With r²SCAN, we obtain for a Ge vacancy near the interface of GeO2 on Ge(001) (0.1 Å into the amorphous GeO2 from interface 2, at a site bonded to 1 Ge + 3 O, Fermi level at the VBM of Ge, against Ge) (remark: one site in one model; includes a wider rearrangement of the stack; the carrier is trapped on other atoms nearby; not converged with the cell's size; not checked against measurements) a formation energy (charge +1) of 1.26 eV.
With rev-vdW-DF2, we obtain for an ordered monolayer of the sulfonic acid C6H6O3S (R-SO3H → RSO3* + ½ H2, R = phenyl) on bare Co(0001) (3.81 molecules per nm², 2 per cell) (remark: not checked against measurements; uncertain by about 0.2 μB) a change in the ferromagnetic slab's spin moment on coating of -0.1 μB per molecule.
With r²SCAN, we obtain for an O atom (bonded to 2 In and 2 Zn; 2.83 Å from the defect) at two interstitial H from a split H2 (charge 0; as one H on metal and a hydroxyl; the metals nearest to either H are Zn at 1.6 Å, Zn at 1.9 Å, Ga at 2.3 Å, Zn at 2.5 Å and In at 2.7 Å) in a-InGaZnO (In:Ga:Zn = 3:1:2) (remark: not checked against measurements; a learned potential made the glass; includes a lasting rearrangement of the glass; with the core hole its sign may differ) an initial-state O 1s binding-energy shift (relative to its element's mean in the defect-free film) of -0.16 eV and an initial-state O 1s binding-energy shift (relative to the same atom without the defect) of -0.20 eV.
With r²SCAN, we obtain for Ge_C at a Lomer edge dislocation in carbon (Fd-3m) (Burgers vector 1/2⟨110⟩, line along ⟨110⟩, glide plane (001), core structure: 5/7 ring, one defect per 10.1 Å of line) (remark: this method missed its lab check in Si; the crystal between the cell's cores is strongly sheared) a binding energy to the dislocation (positive if they attract, charge 0) of 5.52 eV.
With HSE06, we obtain for O interstitial near SiO2/Si(001) with 1.5% biaxial tension (5.1 Å into the amorphous SiO2 from interface 2, bonded to 1 O + 1 Si at charge 0, bonded to 2 Si at charge -2, Fermi level at the VBM of Si, against O2 molecules) (remark: one site in one model; the defect moves or rebonds away from this site; its depth differs with its charge; not checked against measurements) a formation energy (charge -1) of 1.56 eV.
Calculations on In replacing Al (In_Al) in ordered Ga0.5Al0.5Sb (P-4m2) (ordered structure, atoms exchanged with the bulk elements) with rev-vdW-DF2 with HSE06 band edges (remark: not checked against measurements) yield a formation energy with Fermi level in mid gap of 0.39 eV and a most stable charge with Fermi level in mid gap of 0.00 e.
With r2SCAN+rVV10, we obtain for (001)-oriented polar orthorhombic HfO2 (space group Pca2_1) between short-circuited (110)-oriented molybdenum electrodes (8 cation planes thick, bcc Mo strained to fit the film, abrupt single-domain model, polarization counted from cubic fluorite, polarized from bottom to top, with one O moved from the film's outermost layer into the electrode at the bottom interface, one per 79 Å², neutral cell, planes counted from the interface that the polarization points away from) (remark: not checked against measurements) a defect-induced band shift relative to the Fermi level in cation plane 7 of -0.02 eV and a defect-induced band shift relative to the Fermi level in cation plane 8 of 0.00 eV.
With DD-r2SCAN, we obtain for Cu replacing Sn (Cu_Sn) in tetragonal rutile stannic oxide (spin-polarized, total moment 3 μB at charge state 0 and 2 μB at charge state -1) (remark: the spin is unsure) a transition level above valence band (0/-1) of 1.43 eV and a transition level below conduction band (0/-1) of 2.56 eV.